Formula	Space group	Theory	Result
Fr2ZnF4	I4/mmm, #139	HSEsol+SOC	C13 18.55 GPa; C33 37.94 GPa; C44 9.25 GPa; Hill-averaged Poisson ratio 0.297; longitudinal sound speed in the polycrystalline material 2.634 km s⁻¹; polycrystalline transverse sound velocity 1.415 km s⁻¹
Al2AsSb	R3m	r2SCAN meta-GGA	C13 32.38 GPa; C33 130.8 GPa; C44 33.12 GPa; Hill-averaged Poisson ratio 0.255; H_V (empirical estimate) 5.653 GPa; longitudinal sound speed in the polycrystalline material 5.343 km s⁻¹
TiNbMoGa	P4mm	DFT (PBEsol)	C13 127.4 GPa; C33 243.6 GPa; C44 84.53 GPa; directionally averaged bare plasma frequency 3.106 eV; free-carrier plasma energy in the ab plane 3.121 eV; intraband plasma frequency ω_p (E ∥ c) 3.075 eV
ordered Cd0.875Zn0.125Te	P3m1, #156	DFT (PBEsol)	C13 28.06 GPa; C33 74.31 GPa; C44 12.06 GPa; Hill-averaged Poisson ratio 0.346; longitudinal sound speed in the polycrystalline material 3.235 km s⁻¹; polycrystalline transverse sound velocity 1.569 km s⁻¹